DFT results

According to r2SCAN+rVV10, the (001) monoclinic ordered BiBr2.5Cl0.5 surface (space group Pm) has a surface energy σ of 0.15 J m⁻².
At the r2SCAN meta-GGA level, the (013) surface of BaNi3P7 (space group Imm2) (no spin) shows a surface energy σ of 0.24 J m⁻².
At the r2SCAN meta-GGA level, the (101) triclinic ordered Hf0.875Zr0.125O2 surface (space group P-1) shows a surface energy σ of 1.50 J m⁻².
According to r2SCAN meta-GGA, the (10-11) surface of ScAlTeO6 (space group P312) (remark: may be polar) has a surface energy σ of 1.51 J m⁻².
At the r2SCAN+rVV10 level, the (010) orthorhombic CsPrZnSeS2 surface (space group Cmcm) shows a surface energy σ of 0.33 J m⁻².
According to r2SCAN meta-GGA, the (01-11) trigonal Ba2LaAs2Cl surface (space group P-3m1) has a surface energy σ of 0.53 J m⁻².
According to DFT (PBEsol), the (103) tetragonal Os4GaSi3 surface (space group P4/mmm) has a surface energy σ of 2.26 J m⁻².
At the r2SCAN meta-GGA level, the (101) tetragonal Ba3MoN4 surface (space group P-42_1c) (remark: perhaps lowered by a distortion) shows a surface energy σ of 0.72 J m⁻².
At the r2SCAN meta-GGA level, the (310) cubic La4Ge3 surface (space group I-43d) shows a surface energy σ of 1.03 J m⁻².
At the r2SCAN meta-GGA level, the (01-12) rhombohedral Na6LiSc14As7S14 surface (space group R-3) shows a surface energy σ of 0.80 J m⁻².
At the r2SCAN meta-GGA level, the (001) tetragonal Mg5SiSb surface (space group P4/mmm) shows a surface energy σ of 0.26 J m⁻².
According to r2SCAN meta-GGA, the (11-20) rhombohedral Mn2Ni8Ga3Al2Si surface (space group R-3m) has a surface energy σ of 1.58 J m⁻².
At the r2SCAN meta-GGA level, the (0001) rhombohedral Cs6PtBi2 surface (space group R-3m) shows a surface energy σ of 0.14 J m⁻².
According to r2SCAN+U, the (001) orthorhombic BaV4O11 surface (space group Cmc2_1) (remark: may be polar) has a surface energy σ of 0.30 J m⁻².
At the r2SCAN meta-GGA level, the (111) orthorhombic CoPt surface (space group Pmma) shows a surface energy σ of 2.02 J m⁻².
According to r2SCAN meta-GGA, the (110) tetragonal (NH4)4NbW4O15 surface (space group P-4) has a surface energy σ of 0.52 J m⁻².